compound, symmetry, theory, remark, E_form [eV atom⁻¹]
PtNi2Cu3Al6, I4mm, HSE06, -, -0.6
Ba3CaRu4O12, #38, PBEsol, -, -1.9
FrNa2Li2CuP2, #12, r²SCAN, -, -0.5
ZrRhGe, #62, PBEsol, -, -1.0
Ag12InSn2, #87, PBEsol, -, 0.0
Co3GaIn3, #166, SevenNet-l3i5 (machine-learned potential), -, 0.0
La3ZnN, #167, r2SCAN+D3(BJ), doubtful: it includes the strain energy of another functional's geometry, -0.8
InGaAl3P5, #160, PBEsol, -, -0.4
Hf3Zr3FeSn2, #189, r²SCAN, -, -0.3
Ti2MoAl8Ni, #156, r²SCAN, -, -0.3
Zr2PS2, #166, HSE06+D3(BJ), doubtful: it includes the strain energy of another functional's geometry, -1.7
RbInSeS, #10, LDA, doubtful: it includes the strain energy of another functional's geometry, -0.9